{"formula": "alpha-aluminum(III) oxide", "sg": "#167", "case": "Ru interstitial, charge -1, spin 1/2, about C1 symmetry, nucleus: Ru with 4 O at 2.01 to 2.52 Å and 3 Al at 2.19 to 2.28 Å, part of the defect and with the most spin", "xc": "PBEsol on HSE06 geometries", "remark": "transition-metal guests' couplings missed their lab check; this charge is never the stable one; the orbital term is left out, and may be large", "¹⁰¹Ru Fermi-contact hyperfine parameter [MHz]": -131, "axial component b of the ¹⁰¹Ru hyperfine tensor (A∥ = A_iso + 2b) [MHz]": 24.7}
{"formula": "zinc-blende GaP", "sg": "F-43m", "case": "Ru on Ga's site, charge -1, spin 1, about C3v symmetry, nucleus: Ru with 4 P at 2.27 to 2.32 Å, part of the defect and with the most spin", "xc": "hybrid DFT (HSE06)", "remark": "transition-metal guests' couplings missed their lab check; the ground state is unsure; the orbital term is left out, and may be large", "¹⁰¹Ru Fermi-contact hyperfine parameter [MHz]": 36.6, "axial component b of the ¹⁰¹Ru hyperfine tensor (A∥ = A_iso + 2b) [MHz]": 17.8}